r2SCAN run on MgInGaF6 [P312] finished: largest longitudinal e = 0.12 C/m², largest longitudinal d = 2.8 pC/N, largest shear d = 5.6 pC/N, size of hydrostatic d = 0.0 pC/N, largest longitudinal g = 35.0 mV m/N, largest thickness coupling k2 = 0.2 %
r2SCAN and HSE06 run on NpO2(IO3) [Pna21] finished: largest longitudinal e = 0.85 C/m², largest longitudinal d = 22.3 pC/N, largest shear d = 29.9 pC/N, largest longitudinal g = 268 mV m/N, largest thickness coupling k2 = 15.9 %, largest shear thickness coupling k2 = 16.1 %
r2SCAN+U and HSE06 run on MgV3O6 [P1] finished: largest longitudinal e = 1.10 C/m², largest longitudinal d = 22.4 pC/N, largest shear d = 26.8 pC/N, size of hydrostatic d = 16.2 pC/N, largest longitudinal g = 177 mV m/N, largest thickness coupling k2 = 12.2 %
r2SCAN+rVV10 and r2SCAN run on ordered InAs0.5P0.5 [I-42d] finished: largest longitudinal e = 0.02 C/m², largest longitudinal d = 0.2 pC/N, largest shear d = 0.5 pC/N, size of hydrostatic d = 0.0 pC/N, largest longitudinal g = 2.0 mV m/N, largest thickness coupling k2 = 0.0 %
r2SCAN+rVV10 and r2SCAN run on Ga7Te10 [R32] finished: largest longitudinal e = 0.02 C/m², largest longitudinal d = 0.6 pC/N, largest shear d = 2.5 pC/N, size of hydrostatic d = 0.0 pC/N, largest longitudinal g = 6.2 mV m/N, largest thickness coupling k2 = 0.0 %
r2SCAN run on InAl2N3 [Cc] finished: largest longitudinal e = 0.68 C/m², largest longitudinal d = 2.3 pC/N, largest shear d = 4.1 pC/N, size of hydrostatic d = 0.2 pC/N, largest longitudinal g = 27.2 mV m/N, largest thickness coupling k2 = 1.5 %
r2SCAN run on Ba2SnOF6 [Cc] finished: largest longitudinal e = 0.22 C/m², largest longitudinal d = 3.7 pC/N, largest shear d = 6.7 pC/N, size of hydrostatic d = 1.7 pC/N, largest longitudinal g = 43.1 mV m/N, largest thickness coupling k2 = 0.6 %
r2SCAN run on Sc4Zr3O12 [P1] finished: largest longitudinal e = 0.11 C/m², largest longitudinal d = 0.5 pC/N, largest shear d = 1.2 pC/N, size of hydrostatic d = 0.4 pC/N, largest longitudinal g = 2.3 mV m/N, largest thickness coupling k2 = 0.0 %